Simulation summary

compound, space group, theory, volume [Å³ per atom]
monoclinic AgSeSn, No. 14, r²SCAN+rVV10, 24.6